OH-terminated α-cristobalite SiO₂(101) with 4.9 single Si-OH groups per nm², band of the Si-O stretch of OH bonded to Si (mixed with the motion of the slab's own bonds; bend of OH bonded to Ge; 6 modes per cell) at the reacting site before the step Ge-O-H* + HfCl4 → Ge-O-HfCl3* + HCl (earlier: GeCl4 binds at O-H and loses Cl as HCl, then H2O replaces the grafted group's Cl with OH, releasing HCl (three times)), 1.6 nm² per periodic cell | rev-vdW-DF2 | average bond length for the stretching mode 1.642 angstrom